Calculated properties

RPBE run on monoclinic dilithium carbonate, (001) face, 11.5 Å thick finished: valence band maximum below the vacuum level = 5.9 eV
HSE06@PBE run on hafnium dioxide (HfO₂), film, in (100) orientation,, roughly 8 Å in thickness, outermost O sites occupied by S finished: valence band maximum below the vacuum level = 7.2 eV
LDA run on InAlO3 in R3m, (11-20) surface, 6.5 Å film finished: valence band maximum below the vacuum level = 6.8 eV
PBEsol run on Sr2CuO3 in Immm, (010) surface, 7.8 Å film finished: valence band maximum below the vacuum level = 3.6 eV
PBEsol run on monoclinic Ge₂SiN₄ in P2₁/m, No. 11, (010) face, 7.6 Å thick finished: valence band maximum below the vacuum level = 5.8 eV
r2SCAN+D3(BJ) run on sinoite (disilicon dinitride oxide), (010) face, 8.2 Å thick finished: valence band maximum below the vacuum level = 6.8 eV
WC run on ZnLaSbO, film, in (100) orientation,, approximately 8 Å thick, indexed in the ordered unit cell, with As on the outermost Sb sites finished: valence band maximum below the vacuum level = 2.9 eV
r2SCAN run on K3AuGe4 in Pmmn, (100) surface, 6.6 Å film finished: valence band maximum below the vacuum level = 2.9 eV